DFT results

Calculations on a C atom (bonded to H, C and N; 0.5 Å below the adsorbate-free surface's top heavy atom) of intact adsorbed imidazole on amorphous HfO2 bearing 6.7 OH groups per square nanometer (adsorbed at a surface density of 0.84 × 10¹⁴ per cm²) with PBEsol ΔSCF on r2SCAN+rVV10 geometries (remark: not checked against measurements; one small patch, and a learned potential made the glass) yield a core-level C 1s binding-energy shift (relative to C bonded to H, C and N in gaseous imidazole, 1.37 and 1.37 Å from its heavy neighbours) of -0.85 eV. Calculations on a C atom (in C3H8N; bonded to 3 H and C) of reacted Zr(NEtMe)4 (split into C9H24N3Zr (on O and Si) and C3H8N (on Si)) on dried amorphous SiO2, with strained, exposed Si and 1.4 free OH per nm² (coverage 0.69 per nm²) with PBEsol ΔSCF on r2SCAN+rVV10 geometries (remark: not checked against measurements; one small patch, and a learned potential made the glass; the surface is metastable, as it has a lower form; other products may be lower) yield a core-level C 1s binding-energy shift (relative to C bonded to 3 H and C in gaseous Zr(NEtMe)4) of -0.29 eV. With r2SCAN ΔSCF on r2SCAN+rVV10 geometries, we obtain for a C atom (in C5H5Ru; bonded to H, 2 C and Ru; one of 5 alike) of the adsorbed product of the step RuCp2 → Ru(C5H5)* + C5H5* on (2×2)-O/Ru(0001) (0.25 ML, hcp hollow) (adsorbed at a surface density of 0.99 × 10¹⁴ per cm²) (remark: not checked against measurements; the product may have lower forms) a vacuum-referenced C 1s binding-energy shift (work function of the adsorbate-free surface added) vs. C bonded to H, 2 C and Ru in gas-phase bis(cyclopentadienyl)ruthenium of -0.34 eV, an initial-state part of the C 1s shift (relative to C bonded to H, 2 C and Ru in gaseous RuCp2, after adding the adsorbate-free surface's work function) of 1.79 eV and a final-state (screening) part of the C 1s shift (relative to C bonded to H, 2 C and Ru in gaseous RuCp2, after adding the adsorbate-free surface's work function) of -2.13 eV. Calculations on a C atom (bonded to O and Ru) of intact adsorbed tricarbonyl(1,3-cyclohexadiene)ruthenium on Mo(110) slab with a p(2×1) array of O adatoms in threefold-coordinated hollows (½ monolayer) (adsorbed at a surface density of 0.89 × 10¹⁴ per cm²) with r2SCAN ΔSCF on r2SCAN+rVV10 geometries (remark: not checked against measurements; at best metastable, as a reacted form is lower) yield a core-level C 1s binding-energy shift (relative to C bonded to O and Ru in gaseous Ru(chd)(CO)3, after adding the adsorbate-free surface's work function) of -1.52 eV, an initial-state part of the C 1s shift (relative to C bonded to O and Ru in gaseous Ru(chd)(CO)3, after adding the adsorbate-free surface's work function) of 1.01 eV and a final-state (screening) part of the C 1s shift (relative to C bonded to O and Ru in gaseous Ru(chd)(CO)3, after adding the adsorbate-free surface's work function) of -2.53 eV. With HSE06 ΔSCF on r2SCAN+rVV10 geometries, we obtain for a C atom (bonded to H and 2 C; one of 2 alike) of intact adsorbed benzene on bare Si(100) p(2×2) surface with tilted dimers (adsorbed at a surface density of 0.85 × 10¹⁴ per cm²) (remark: not checked against measurements) a core-level C 1s binding-energy shift (relative to C bonded to H and 2 C in gaseous C6H6) of -1.27 eV.